First-principles data

1. HfO2-on-silicon system with (001) substrate orientation, O atom (bonded to 3 Hf at 2.01 to 2.25 Å; 0.4 Å from the defect's centre; 5.1 Å into the amorphous HfO2 from the interface) at an O vacancy (charge +2; 5.3 Å into the amorphous HfO2 from the interface) in a stack: PBEsol ΔSCF on HSE06 geometries (remark: atoms' shifts narrowly missed their lab check; one small model of the interface; includes a wider rearrangement of the stack; atoms move off their sites; the defect has rebonded away from its first site; not converged with the cell's size) defect-induced shift in the O 1s binding energy of the same atom 0.61 eV, O 1s ΔBE, initial-state part (with defect minus without, same atom) 0.63 eV
2. gaseous acetone, O atom (bonded to C), isolated molecule: all-electron r2SCAN ΔSCF on r2SCAN+rVV10 geometries O 1s core-level shift with respect to O bound to 2 H atoms in gaseous H2O -2.12 eV
3. m-HfO2, pair made of a zirconium atom occupying a hafnium lattice site and an indium atom occupying a hafnium lattice site, charge -1, atom: O with 1 Zr at 2.01 Å, 1 Hf at 2.09 Å and 1 In at 2.12 Å, 2.0 Å from the defect: r2SCAN ΔSCF (remark: such values missed their lab check) O 1s core-level shift relative to the same site in the perfect crystal -0.49 eV, O 1s core-level binding energy shift relative to the average over O sites in the perfect crystal -0.74 eV, O 1s BE shift due to initial-state effects, relative to the same lattice site in the pristine bulk -0.37 eV, final-state relaxation contribution to the O 1s BE shift from the perfect-lattice value at the same site -0.12 eV
4. amorphous InGaZnO4 with an amorphous SiO2 overlayer, O atom (bonded to 1 O at 1.44 Å and 2 Ga at 1.93 to 2.11 Å; 4.2 Å from the defect's centre; 5.7 Å into the amorphous InGaZnO4 from the other interface) at interstitial O (charge 0; 6.2 Å into the amorphous InGaZnO4 from the interface) in a stack: PBEsol ΔSCF on HSE06 geometries (remark: atoms' shifts narrowly missed their lab check; one small model of the interface; includes a wider rearrangement of the stack; atoms move off their sites) defect-induced shift in the O 1s binding energy of the same atom 2.32 eV, O 1s ΔBE, initial-state part (with defect minus without, same atom) 1.89 eV, final-state relaxation contribution to the O 1s BE shift vs. the same atom with no defect 0.43 eV
5. monoclinic HfO2(001) between Ti3AlC(001) electrodes, O atom (bonded to 1 Al at 1.86 Å and 2 Hf at 2.03 to 2.08 Å; 3.1 Å from the defect's centre; 2.0 Å into the monoclinic HfO2(001) from the electrode's outer plane) at Si on Ti's site (in the electrode's outer plane) in a stack: r2SCAN ΔSCF (remark: atoms' shifts narrowly missed their lab check; one small model of the interface; atoms move off their sites; the stack's own moments are left out; the shift's zero is unsure by a few tenths of an eV) O 1s XPS chemical shift relative to the average binding energy 3–5.5 Å from the metal electrode in defect-free monoclinic HfO2(001) -0.62 eV
6. MIM structure with a monoclinic HfO2(010) dielectric, TiN(001) electrodes and 7.5 × 10¹⁴ cm⁻² of excess O, O atom (bonded to 1 H at 1.01 Å, 1 Ti at 2.05 Å and 2 Hf at 2.33 to 2.34 Å; bonded to the added H; 2.2 Å into the monoclinic HfO2(010) from the electrode's outer plane) at H on O's site (2.0 Å into the monoclinic HfO2(010) from the electrode's outer plane) in a stack: PBEsol ΔSCF on r2SCAN geometries (remark: atoms' shifts narrowly missed their lab check; one small model of the interface; includes a wider rearrangement of the stack; atoms move off their sites; the shift's zero is unsure by a few tenths of an eV) O 1s XPS chemical shift relative to the average binding energy 3–5.5 Å from the metal electrode in defect-free monoclinic HfO2(010) 0.37 eV, initial-state part of the O 1s XPS chemical shift, measured from the mean line position 3–5.5 Å away from the metal in (010)-oriented monoclinic HfO2 with the defect absent 0.47 eV, final-state part of the O 1s CLS vs. the mean line in pristine m-HfO2(010) at 3–5.5 Å from the metal -0.10 eV
7. hafnium zirconium oxide (HfZrO4) in Pc, pair made of a tungsten atom occupying a hafnium lattice site and a gallium atom occupying a hafnium lattice site, polar orthorhombic phase, Hf and Zr in alternate (001) planes, charge +1, atom: O with 1 Ga at 2.07 Å, 1 W at 2.18 Å and 2 Zr at 2.18 to 2.39 Å, 2.1 Å from the defect: r2SCAN ΔSCF (remark: such values missed their lab check) O 1s core-level shift relative to the same site in the perfect crystal 0.05 eV, O 1s core-level binding energy shift relative to the average over O sites in the perfect crystal 0.26 eV, O 1s BE shift due to initial-state effects, relative to the same lattice site in the pristine bulk 0.37 eV, final-state relaxation contribution to the O 1s BE shift from the perfect-lattice value at the same site -0.32 eV
8. amorphous HfO2 on amorphous In3GaZn2O8, O atom (bonded to 3 Hf at 2.00 to 2.10 Å; 2.3 Å from the defect's centre; 3.2 Å into the amorphous HfO2 from the interface) at an O vacancy (charge +2; 5.5 Å into the amorphous HfO2 from the interface) in a stack: PBEsol ΔSCF on HSE06 geometries (remark: atoms' shifts narrowly missed their lab check; one small model of the interface; includes a wider rearrangement of the stack; atoms move off their sites; not converged with the cell's size) core-level shift (CLS) of O 1s from its mean binding energy inside the pristine (defect-free) amorphous HfO2 0.26 eV, O 1s core-level shift in the initial-state approximation, relative to the average for atoms inside the amorphous HfO2 in the absence of the defect 0.17 eV